Computed values

Compound; Space group; Case; Theory; Result
BaMgPF; P4/nmm, No. 129; -; DD-r2SCANH; computed band gap 3.0 eV
wurtzite BeO; P63mc, No. 186; +2.4% axial strain in the [1-100] direction; r²SCAN; "energy relative to the unstrained cell 4.724 meV/atom; uniaxial stress, positive in tension 9.570 GPa"